Calculated properties

| Compound | System | Functional | Remark | Result |
|---|---|---|---|---|
| reaction Ir(MeCp)(chd)* + H* → Ir(chd)* + MeCpH* on Ir(100) | MeCpH: 1-methylcyclopentadiene, chd: 1,3-cyclohexadiene | harmonic transition-state theory on rev-vdW-DF2 | this method missed its lab check on barriers; an adsorbate's ring lies on the surface, and has nearly left its metal; the saddle is only one stage's, and another may be higher; the barrier may be far too high, as the path may not begin at the reactant's lowest pose; DFT didn't follow the whole path | log10 of the site-normalized forward rate constant in s⁻¹ at unit coverages, 200 °C 0.1; log10 of the site-normalized forward rate constant in s⁻¹ at unit coverages, 300 °C 2.4; log10 of the site-normalized forward rate constant in s⁻¹ at unit coverages, 400 °C 4.0 |
| CH3CH2OH* dissociation to CH3CH2O* + H* on F/Rh(111) with 9.9 F atoms/nm² | supercell area of 1.01 nm² | harmonic transition-state theory on optB88-vdW//rev-vdW-DF2 | the same calculation in rev-vdW-DF2 missed its lab check on clean surfaces' barriers; the barrier may be too high, as the path starts above the reactants' lowest state | log10 k_fwd (s⁻¹) at 200 °C -7.2; log10 k_fwd (s⁻¹) at 300 °C -3.5; log10 k_fwd (s⁻¹) at 400 °C -1.0; log10 of the reverse rate coefficient in s⁻¹ per surface site at 300 °C, for unit coverages of the reacting species 3.0; log10 of the reactive sticking coefficient at 300 °C, neglecting site blocking by the layer -5.8 |